zinc-blende GaAs [F-43m], Mo on Ga's site, charge -1
functional: DFT-r2SCAN
distance of the molybdenum atom from its nominal lattice position: 0.00 Å

Mo vacancy on Si-terminated A15 Mo3Si(110), ideal cut, lowest-energy termination
functional: RPBE
remark: the same calculation in r2SCAN missed its lab check on pure metals' adatoms; uses lower magnetic states in which it wasn't relaxed
Em (∥ [001]): 1.31 eV
activation energy Q for [001] diffusion, formation plus migration, at exact stoichiometry and 300 °C: 2.88 eV
barrier height for diffusion in the [001] direction (lowest metastable state on the path taken as zero): 0.87 eV
diffusion barrier Em perpendicular to [001]: 2.94 eV
diffusion activation energy Q = E_f + Em across [001], stoichiometric crystal at 300 °C: 4.51 eV

Ga2Li3 [R-3m], r2SCAN structure
functional: r²SCAN + Boltzmann transport with a constant mean free path
remark: this method missed its lab check
Hall carrier density at 295 K from the absolute value of the average Hall coefficient: 1.96 ×10²² cm⁻³
μ_Hall/ℓ (T = 295 K, MFP ℓ in nm): 2.05 cm2/V·s

(2×2)-O/Ru(0001) with 1/4 ML of O at hcp sites, reaction TiCl4 → TiCl3* + Cl* (dissociative adsorption), 1.01 nm² cell
functional: RPBE//r²SCAN+rVV10
remark: not checked against measurements
reactant adsorption energy (negative if bound): -0.39 eV
energy change on going from the separated reactants to the product: -0.13 eV
energy of reaction from isolated reactants to product, at the best site identified: -0.47 eV

Ag(111) with 3.5×10¹⁴ Br/cm² on its terrace, etch step *AgBr + *Br → AgBr2(g) (the Ag is an adatom, and takes Br from the terrace), 1.15 nm² cell
functional: r²SCAN+rVV10
remark: not checked against measurements; another form of the site takes a further ligand with no barrier; the open-shell product is less sure
energy of reaction with the products at infinite separation: 3.61 eV

gaseous AlH2(SH), name: dihydrido(sulfanyl)aluminium
functional: ωB97M-V without VV10//ωB97X-D3(BJ)
dipole moment μ: 0.91 D

reactant complex of the gas-phase oxygen transfer Ir(MeCp) + N2O → IrO(MeCp) + N2, triplet
functional: ωB97X-D3(BJ)
nitrogen–oxygen distance for the bond that the reaction cleaves: 1.21 Å
MBO of the N–O bond that breaks in the reaction: 1.68
Ir–O distance (bond formed in the reaction): 4.09 Å
Mayer bond order of the Ir–O bond formed in the reaction: 0.08

tetragonal (P42/nmc) HfO2 with Si on 12.5% of the cation sites, the dopants occupying adjacent cation planes in turn, normal to the b axis of the polar phase, stress-free, Hf28Si4O64 cell
functional: r²SCAN+rVV10
remark: not checked against measurements
pseudocubic lattice parameter, shortest axis: 4.963 Å
intermediate-length cell edge in the pseudocubic setting: 5.041 Å
longest pseudocubic lattice constant: 5.118 Å

Ge dangling bond back-bonded to three Ge atoms near the GeO2/Ge(001) interface, 0.9 Å into the Ge from interface 1, total charge 0, reaction: Ge• + HF → Ge-F + H
functional: DFT-HSE06
remark: one path at one site in one model; not checked against measurements
energy difference between final and initial states, E_f − Ei: 1.84 eV

bond scission of adsorbed CH3CNHC that gives CH3CNC* and H* on rhodium (111)
functional: harmonic transition-state theory on r²SCAN+rVV10//rev-vdW-DF2
remark: the same calculation in rev-vdW-DF2 missed its lab check on barriers; the slab's lower magnetic state isn't used
base-10 logarithm of the forward reaction rate constant in s⁻¹ at 200 °C: 0.8
base-10 logarithm of the forward reaction rate constant in s⁻¹ at 300 °C: 2.9
base-10 logarithm of the forward reaction rate constant in s⁻¹ at 400 °C: 4.4
log10 of the reverse reaction rate per site in s⁻¹ at unit coverages and 300 °C: 1.2

amorphous Al2O3 with 7.2 OH per 100 Å² of surface, reaction Mo(MeCp)(CO)2(NO) → Mo(MeCp)(CO)(NO)* + CO (Mo(MeCp)(CO)2(NO) = dicarbonyl(methylcyclopentadienyl)(nitrosyl)molybdenum) at a full inhibitor layer of bis(dimethylamino)dimethylsilane (bound by SiMe2(NMe2)2 + H* → SiC4H12N* + C2H7N; 1.8 per nm²), less one molecule per cell,, 1.11 nm² cell
functional: ωB97M-V//r²SCAN+rVV10
remark: not checked against measurements; an unconfirmed saddle; one patch of a glass that a learned potential made; the slab has a lower form
transition-state energy relative to the separated reactants: -0.07 eV
reaction barrier from the adsorbed state: 1.18 eV
ΔETS = ETS(with inhibitor) − ETS(without inhibitor), best site on each surface: 0.12 eV

unsupported (001) nanosheet comprising 6 cationic layers of m-HfO2 (P21/c), 2×1 cell, bare, doped with 2 Al for Hf and 1 O vacancy per 53 Å² cell, dopants in the second cation layer
functional: PBEsol on r²SCAN+rVV10 geometries
remark: the same calculation in r2SCAN+rVV10 missed its lab check
segregation energy relative to the film center (negative = favorable): -0.360 eV per Al

Si(CH3)(OH)2–OH + F⁻(aq) (Si–O cleavage, low-k OSG cluster model), 3 further explicit waters, etchant at 1 mol/L, associative path
functional: PBE0-D3(BJ)/SMD//B3LYP-D4
remark: this method missed its lab check
activation free energy at 25 °C (largest rise from the reactants or any earlier minimum): 84.5 kJ/mol
decadic logarithm of the Eyring–Polanyi rate per bond in s⁻¹ at 25 °C with etchant at 1 mol dm⁻³: -2.0

HfO2 + 3.12 at.% Lu + 3.12 at.% Ta (cation basis), orthorhombic Pbca, antipolar, stress-free, one quasi-random Hf30LuTaO64 cell
functional: r²SCAN+rVV10
remark: not checked against measurements
pseudocubic lattice parameter, shortest axis: 4.993 Å
intermediate-length cell edge in the pseudocubic setting: 5.050 Å
longest pseudocubic lattice constant: 5.220 Å

InZr2N MAX phase, r2SCAN structure
functional: LAK + Boltzmann transport with a constant mean free path
remark: the same calculation in r2SCAN missed its lab check
Hall carrier density at 295 K from the absolute value of the average Hall coefficient: 2.54 ×10²² cm⁻³
μ_Hall/ℓ (T = 295 K, MFP ℓ in nm): 1.42 cm2/V·s

Ir(cyclo[CH2CHCHCHCHCH])(MeCp) adsorbed on Ir(111)
functional: optB88-vdW//rev-vdW-DF2
remark: the same calculation in rev-vdW-DF2 missed its lab check
E_form (ref. Ir(s), CH4(g), H2(g)): 10.19 eV

gaseous SbH2(OMe), name: dihydrido(methoxo)antimony
functional: ωB97M-V without VV10//ωB97X-D3(BJ)
dipole moment μ: 1.15 D

5-layer stack of BN in Ab Ca Bc Cb Bc stacking, sites lettered from the bottom, anions in capitals
functional: optB86b-vdW
remark: not checked against measurements
interlayer distance between the facing atomic planes of layers 1 and 2 from the bottom: 3.258 Å
interlayer distance between the facing atomic planes of layers 2 and 3 from the bottom: 3.247 Å
interlayer distance between the facing atomic planes of layers 3 and 4 from the bottom: 3.259 Å
interlayer distance between the facing atomic planes of layers 4 and 5 from the bottom: 3.270 Å

freestanding (101)-oriented tetragonal HfO2 (P42/nmc) thin film with a thickness of 6 cation layers, indexed on a 3.6 × 3.6 × 5.2 Å cell, 1×2 cell, bare, doped with 1 Si for Hf per 89 Å² cell, dopants in the second cation layer
functional: r²SCAN+rVV10
remark: not checked against measurements
avg. effective CN of Si: 4.0
mean Si bond distance: 1.673 Å
mean Si Bader charge: 3.21 e
average change in host bond vectors far from the dopant sites: 0.04 Å

Ge-H cleavage in GeH(GeH3)2-H by F⁻ (Ge cluster model, aqueous), 2 further explicit waters, etchant at 1 mol/L, direct path with no adduct
functional: PBE0-D3(BJ)/SMD//B3LYP-D4
remark: this method missed its lab check; ωB97M-V's barriers for Ge and SiGe are far above those from measured etch rates
activation free energy at 25 °C (largest rise from the reactants or any earlier minimum): 159.8 kJ/mol
decadic logarithm of the Eyring–Polanyi rate per bond in s⁻¹ at 25 °C with etchant at 1 mol dm⁻³: -15.2

amorphous In-Ga-Zn oxide (In:Ga:Zn = 1:3:2), O atom (of a hydroxyl; neighbours Ga at 1.88 Å (which has 4 O), In at 2.14 Å (5 O); H at 1.007 Å; 1.01 Å from the defect) at interstitial H (charge +1; as a hydroxyl; nearest metals Ga at 2.4 Å, In at 2.7 Å, In at 2.7 Å, Ga at 3.0 Å and Zn at 3.3 Å)
functional: DFT-r2SCAN
remark: not checked against measurements; a learned potential made the glass; without the cell's charged background, about 0.2 eV higher per unit of positive charge; with the core hole its sign may differ
O 1s BE shift (initial state only) vs. mean O BE of the defect-free film: 0.74 eV
O 1s BE shift (initial state only, same atom, defective minus pristine): 1.20 eV

an O vacancy near the interface of amorphous Al2O3 on amorphous In3GaZn2O8, 1.4 Å into the amorphous Al2O3 from interface 2, total charge +1, reaction: H in the O vacancy → the vacancy + H on a nearby anion
functional: HISS + transition-state theory with a kT/h prefactor
remark: one path at one site in one model; not checked against measurements
log10(k_forward [s⁻¹]), ZPE included, at 125 °C: -14.6
log10(k_forward [s⁻¹]), ZPE included, at 400 °C: -3.2

AlIr [Pm-3m], freestanding 0.78 nm (111) film, 9 atomic layers, both faces Al-terminated, 300 K, current along [10-1]
functional: PBEsol + non-self-consistent spin-orbit coupling on rescaled r²SCAN geometries
remark: not checked against measurements
ballistic electrical conductance per unit transverse length: 5.45 G₀/nm
conductance per unit cross-section in the ballistic limit: 0.544 ×10¹⁵ S/m²
ratio of ballistic conductance per cross-sectional area to that of the bulk: 1.77
CRTA conductivity divided by the bulk value at identical τ: 1.46

electron-attachment-induced CO loss from gas-phase FeCl2(CO)3 giving FeCl2(CO)2⁻
functional: r²SCAN-D4//ωB97X-D3(BJ)
remark: not checked against measurements; a ground state's spin is unsure
0 K thermochemical threshold energy: -2.88 eV

amorphous In-Ga-Zn-O (In:Ga:Zn = 5:1:6), O atom (bonded to 2 In, 1 Ga and 1 Zn; to 1 In, 1 Ga and 2 Zn without the defect; 4.00 Å from the defect) at interstitial H (charge -1; as a hydroxyl; nearest metals Zn at 2.4 Å, Zn at 2.5 Å, Zn at 2.5 Å, Ga at 2.7 Å and In at 2.8 Å)
functional: LAK on r²SCAN geometries
remark: such values missed their lab check; a learned potential made the glass; it may ionize in a larger cell; metals trap two of the electrons, and in HSE06 such forms are almost never as stable as charge +1; includes a lasting rearrangement of the glass; the sign means little, as η is near 1
NQCC C_Q for ¹⁷O: 3.28 MHz

Bi adatom on a free-standing 1H-WSe2 monolayer with a nearest-neighbour Se divacancy in the top layer, where it lands from above
functional: r²SCAN+rVV10
remark: this method missed its lab check
z − z_mid, with z_mid the mid-plane of the sheet: 2.13 Å

Si3Ge in the P-4m2 structure with 0.694% substitution of Si by Bi (2.5×10²⁰ cm⁻³), ordered alloy, periodic array of neutral dopants, site beside 2 Si and 2 Ge, at the undoped r2SCAN lattice, site symmetry mm2, no spin-orbit coupling
functional: DFT-r2SCAN
remark: not checked against measurements; another form is close in energy, and other methods may prefer it
electron Fermi energy (EF − Ec) from the unperturbed host band structure at the same carrier concentration: 0.253 eV
Fermi-level density of states N(EF) for the same number of electrons in rigid host bands: 2.5e+21 per eV per cm³

a-InGaZnO4 model prepared by cooling at 270 K/ps, O atom (bonded to 2 In and 1 Ga; 3.30 Å from the defect) at interstitial H (charge +1; as a hydroxyl; nearest metals Zn at 2.4 Å, Zn at 2.5 Å, Ga at 2.6 Å, In at 2.8 Å and Zn at 2.8 Å)
functional: DFT-r2SCAN
remark: such values missed their lab check; a learned potential made the glass; includes a lasting rearrangement of the glass
NQCC C_Q for ¹⁷O: 5.00 MHz
η (EFG): 0.53

Cl replacing Mo at the (103)[010] STGB in C11b MoSi2, one solute atom per 0.99 nm²
functional: DFT-r2SCAN
remark: not checked against measurements
free-surface minus interface segregation energy per solute atom (Rice-Wang, negative = embrittling), with the most stable site on either fracture surface: -6.10 eV
change in ideal work of separation per area, solute in its most stable free-surface site on either side: -0.99 J m⁻²
energy to transfer the solute from a substitutional site in bulk MoSi2 to its most stable site on either fracture surface: -7.06 eV

gaseous SnHCl3
functional: PBE0-D3(BJ)
molecular dipole moment: 2.01 D
highest occupied molecular orbital (HOMO) energy: -9.43 eV
computed ε_LUMO − ε_HOMO: 7.14 eV
zero-point correction: 27.5 kJ/mol
standard molar entropy at 298 K: 344 J/(mol K)
strongest IR band position (harmonic): 391 cm⁻¹

reaction Si2* → 2 Si* on Ni/Si-terminated NiSi(111)
functional: optB88-vdW//rev-vdW-DF2
remark: the same calculation in rev-vdW-DF2 missed its lab check; an adsorbate's atoms are at most weakly bonded to each other; the barrier may be far too high, as the path may not begin at the reactant's lowest pose
Ea from the adsorbed reactant: 0.66 eV

F on O's site in amorphous In-Ga-Zn oxide (In:Ga:Zn = 4:1:1), at an O site originally bonded to In at 2.13 Å, In at 2.18 Å, In at 2.26 Å, In at 2.32 Å, Fermi level at the conduction band minimum, against ½F2 and ½O2
functional: HISS
remark: a learned potential made the glass; not checked against measurements; one site in one model; may include the glass's own relaxation
energy required to form the defect in charge state +1: -0.77 eV